DFT results

With PET-OMat-S (machine-learned potential), we obtain for Mn4SbAs3 (space group P-6m2) (remark: doubtful: the cell and its end members may not have kept one structure) an energy of mixing from MnSb and MnAs in the P63/mmc structure of 22.64 meV/atom.
Calculations on neutral v_Ge (next to 4 Si) in SnSi2Ge3 (space group P3m1) (24-atom supercell) with optB88-vdW yield a density of states within about 0.4 eV of the Fermi level of 0.225 states/eV per atom.
With PBE, we obtain for the (10-11) surface plane of ilmenite LiNbO3 (t_film = 8.7 Å) a mean distance to the nearest neighbour of 1.889 Å, a distance between the film's outermost nuclei of 8.033 Å and a shortest distance between two atoms of 1.768 Å.
With PBE, we obtain for neutral In_i in NaSrIn3P4 (space group P-43m) (36-atom supercell) a largest shift of a host atom of 1.639 Å.
With r²SCAN, we obtain for the (100) surface plane of WIrO4 (space group Cmmm) (t_film = 6.5 Å) a density of states within about 0.2 eV of the Fermi level of 0.514 states/eV per atom.
Calculations on the (001) surface plane of Ni3Zn2Sn2 (space group C2/m) (t_film = 9.4 Å) with LDA yield a work function of 4.27 eV.
With PBE, we obtain for neutral Sr_W in BaSrMgWO6 (space group F-43m) (relative to the pure elements, supercell of 40 atoms) a defect formation energy of 10.92 eV.
With PBE0, we obtain for N_S (next to 3 Cd and 1 Zn) in CdZnS2 (space group P3m1) (25% N doping) a theoretical gap between filled and empty levels of 0.000 eV.
With PBEsol, we obtain for HfZr2N3 (space group P-3m1) a volume of 11.7 Å³/atom.
With HSE06@PBE, we obtain for the (010) surface plane of SnGe2SeTe2 (space group Cm) (t_film = 4.2 Å) a theoretical smallest direct gap of 1.037 eV.
With HSE06@PBE, we obtain for neutral Sn_Ge (next to 2 Si and 2 Sn) in SnSi3Ge4 (space group Pmm2) (32-atom supercell) a theoretical widest gap near the Fermi level of 0.629 eV and a theoretical gap between filled and empty levels of 0.629 eV.
With LDA, we obtain for a 2D sheet of MnBi2Se2Te2 (space group R3m) (number of layers: 1) (remark: doubtful) an ionization energy of 5.39 eV.
With r2SCAN+D3(BJ), we obtain for In_Mo (site 1 of 2) in WMo2ReS8 (space group Pmm2) (1/4 substitution) (remark: doubtful) a density of states within about 0.4 eV of the Fermi level of 0.179 states/eV per atom.
With PBEsol, we obtain for the (100) surface plane of Mn2Sb (space group P4/nmm) (t_film = 3.9 Å) (remark: not the ground state; doubtful) a spin polarisation near the Fermi level of -33.70 %.
With r2SCAN+D4, we obtain for Te substituting for Br in demicheleite-(Br) (BiSBr) (space group Pnma) (25% Te) a net spin moment of the cell of 1 μB and a largest spin moment on one atom of 0.445 μB.
With PBE+D3(BJ), we obtain for hexagonal GaTe (space group P63/mmc) a density of states within about 0.2 eV of the Fermi level of 0.018 states/eV per atom.